First-principles data

r²SCAN run on ZrMg4N4 (space group P-1), anion: N finished: reaction energy for hydrolysis to NH3 = -2.74 eV per H₂O
r²SCAN run on ScHf2N2 (space group Immm), anion: N finished: reaction energy for hydrolysis to NH3 = -3.10 eV per H₂O
r²SCAN run on Zr8N7 (space group C2/m), anion: N finished: reaction energy for hydrolysis to NH3 = -2.78 eV per H₂O